Zn₄HgTe₅ (#160), at a pressure of 0.5 GPa by PET-OMat-S (machine-learned potential) (remark: without LO-TO splitting) => ω_max(Γ) 187 cm-1
Li₂SrSiTe₄ (#121), +2.4% biaxial strain in (001), no Poisson relaxation by HSE06 (remark: without LO-TO splitting) => ω_max(Γ) 356 cm-1